Calculated properties

| Compound | System | Functional | Remark | Segregation energy from its most stable form, off the lattice sites beside an empty Si site, in bulk TiSi2 (negative if bound) (most stable site) [eV] |
|---|---|---|---|---|
| C substituting for Si at the (011) twin boundary in C54 TiSi2 | one solute atom per 1.13 nm², with a the shortest axis and c the longest | RPBE | not checked against measurements | -0.60 |